First-principles data

| crystal | space group | theory | longest distance from Ti to its first shell of neighbours [Å] |
|---|---|---|---|
| HfTi2VO8 | Pmmm | PBE | 2.052 |